[HSE06] NO₂Ti₆(112̄0) in P3̄1m, no. 162, film 5.1 angstroms in thickness (remark: doubtful: it includes the strain energy of another functional's geometry): surface energy = 2.8 J/m2